TaCu (P-6m2, no. 187)
functional: PET-OMat-S (machine-learned potential)
Voigt–Reuss–Hill shear modulus: 29.80 GPa
isotropic Young's modulus in the Voigt–Reuss–Hill (VRH) scheme: 84.19 GPa
C11: 206.5 GPa
C12: 192.8 GPa
C13: 91.73 GPa
C33: 282.7 GPa

CdZnSe2 (P-4m2, no. 115)
functional: PET-MAD-S 1.6 (machine-learned potential)
Voigt–Reuss–Hill shear modulus: 21.39 GPa
isotropic Young's modulus in the Voigt–Reuss–Hill (VRH) scheme: 56.68 GPa
C11: 86.81 GPa
C12: 27.33 GPa
C13: 45.94 GPa
C33: 74.61 GPa

AlTaCSi (R3m, no. 160)
functional: PET-OMAD-S (machine-learned potential)
Voigt–Reuss–Hill shear modulus: 83.87 GPa
isotropic Young's modulus in the Voigt–Reuss–Hill (VRH) scheme: 215.3 GPa
C11: 278.1 GPa
C12: 117.3 GPa
C13: 96.31 GPa
C33: 316.3 GPa

YGa2AlN4 (Pm, no. 6)
functional: PET-OMAD-S (machine-learned potential)
Voigt–Reuss–Hill shear modulus: 67.87 GPa
isotropic Young's modulus in the Voigt–Reuss–Hill (VRH) scheme: 177.8 GPa